DFT results

Al(C2H5)2(hfac) adsorbed on Al/Cu-terminated θ-CuAl2(101) (hfac: hexafluoroacetylacetonate) was studied in detailed balance with unit sticking on optB88-vdW//rev-vdW-DF2 (remark: the same calculation in rev-vdW-DF2 missed its lab check on binding energies), where its log10 k_des (s⁻¹) at 200 °C equals -1.4, its log10 k_des (s⁻¹) at 300 °C equals 2.4 and its log10 k_des (s⁻¹) at 400 °C equals 5.0.
Within r2SCAN+rVV10, Pca2₁ HfO2 with Al on 9.38% and V on 9.38% of the cation sites (no applied stress, one quasirandom Hf26Al3V3O64 supercell, single-domain homogeneous reversal by way of the T phase (P4_2/nmc)) (remark: not checked against measurements; the tetragonal structure is distorted; the reversed state isn't stable) is found to have a kinetic barrier to reach the tetragonal polymorph of 14.0 meV per formula unit.
Va_Zn–Al_Ga in InGaZnO4 [P2/m] (cation-ordered structure, total magnetic moment 1 μB for q = -1 and 0 μB for q = -2) was studied in HSE06 + one-dimensional multiphonon theory (remark: one charge is never the lowest (negative U); the carrier changes its orbital on the way; such values missed their lab check badly, and real capture can be far faster), where its electron-capture cross section of the -1 charge state at room temperature, direct multiphonon process equals 5.2e-19 cm², its electron-capture cross section of the -1 charge state at 150 K, direct multiphonon process equals 1e-19 cm², its electron-capture cross section of the -1 charge state at 450 K, direct multiphonon process equals 1.1e-18 cm², its direct multiphonon rate coefficient for electron capture at room temperature into the defect with initial charge q = -1 equals 1.2e-11 cm³/s and its Ea of the electron capture cross section around 300 K, defect initially in charge state -1 equals 0.05 eV.
Within rev-vdW-DF2, the band of the antisymmetric Ru-B stretch of B bonded to three Ru (the lower in wavenumber of 2 such; one mode per cell) at the reacting site after the step BH3 → BH2* + H* on bare Ru(0001) (1.0 nm² cell) (remark: not checked against measurements; the product may have lower forms) is found to have an IIR per cell (E ⊥ surface) of 0.4 km/mol.
Within LAK on r2SCAN geometries, heavily Si-doped GaAlAs2 (P-4m2) with 1.56% substitution on the As sublattice (3.4×10²⁰ cm⁻³) (long-range-ordered alloy, regularly spaced neutral dopants, constrained to the pristine r2SCAN cell, no SO coupling) (remark: not checked against measurements) is found to have a ratio of doped to pristine band group velocity at the Fermi level, with supercell folding corrected for of 0.93, a Bloch character of the unfolded band at the Fermi energy of 82 %, a relative Si weight in the band's Fermi-surface states of 5.7 % and a percentage contribution of the replaced atom to the undoped band at the Fermi level of 1.2 %.
Within HSE06 on r2SCAN geometries, an In atom (bonded to 5 O; 2.45 Å from the defect) at an O vacancy (charge +2; the missing O was bonded to 2 In and 1 Zn; nearest metals In at 2.4 Å, In at 2.4 Å, Zn at 2.7 Å, Zn at 3.0 Å and Zn at 3.4 Å) in a-In-Zn-O (cation ratio In:Zn = 1:3) (remark: such values missed their lab check, which had only other elements; a learned potential made the glass; the sign means little, as η is near 1) is found to have a ¹¹⁵In NQCC (C_Q) of 234 MHz.
Within HSE06, Al on Sn's site next to Al on Sn's site in rutile SnO2 [P42/mnm] (charge 0, spin 1, about C1 symmetry, nucleus: Sn with 6 O at 2.02 to 2.23 Å, 3.74 Å from the atom with the most spin) (remark: the isotropic part lacks core polarization) is found to have a smallest-magnitude principal value of the ¹¹⁹Sn hyperfine tensor of 45.4 MHz, an intermediate-magnitude principal component of the tin-119 hyperfine interaction of 48.0 MHz and an A(¹¹⁹Sn) principal value (largest in magnitude) of 55.4 MHz.
An Os_Ga center in ZB GaAs (M_tot = 1 μ_B at q = 0, M_tot = 2 μ_B at q = -1) was studied in r²SCAN (remark: the spin is unsure; one charge would lose its carrier to a band; such values missed their lab check), where its emission linewidth at 0 K for hole capture by the -1 charge state equals 0.11 eV.
A Zn atom (bonded to 3 O at 1.83 to 2.10 Å) in non-crystalline In–Ga–Zn oxide with [In]:[Ga]:[Zn] = 1:3:6 (no defects, quench #8) was studied in r²SCAN (remark: such values missed their lab check; a learned potential made the glass; the sign means little, as η is near 1), where its ⁶⁷Zn NQCC (C_Q) equals 49.7 MHz and its quadrupolar asymmetry equals 0.94.
the gas-phase BH(CH3)2···AlH3 adduct formed prior to ligand exchange to BH2CH3 and AlH2(CH3) (spin multiplicity 1) was studied in ωB97X-D3(BJ), where its ΔS with respect to the free reactants at 298 K and 1 bar equals -166.9 J/(mol K), its bond length d_B–Al of the additional bond between the two reacting species equals 2.19 Å, its B-Al MBO (additional reactant–reactant bond) equals 0.37, its bond length d_H–Al of the additional bond between the two reacting species equals 1.72 Å, its H-Al MBO (additional reactant–reactant bond) equals 0.47 and its Hirshfeld charge of the first reactant fragment equals -0.14 e.
Within r²SCAN, vacancy-mediated migration of Sc in AuAl2 [Fm-3m] (Al sublattice, paired with V_Al, rich limits at the elemental references or the onset of spontaneous vacancy formation, other compounds not considered) (remark: this method missed its lab check; diffusion in real samples may be far faster) is found to have an activation energy for diffusion including vacancy formation in the gold-rich limit of 2.13 eV and an activation energy for diffusion including vacancy formation in the aluminum-rich limit of 2.85 eV.
N_C–C_Si in 4H-SiC [P63mc] (4H polytype, charge 0, spin 1/2, on the hexagonal site of C and the quasi-cubic site of Si, about Cs symmetry, nucleus: Si with 4 C at 1.87 to 1.90 Å, 2.66 Å from the atom with the most spin, mean of 2 alike) was studied in DD-PBE0 on HSE06 geometries, where its spin-up minus spin-down electron count in the atom's Voronoi cell equals 0.037 electrons.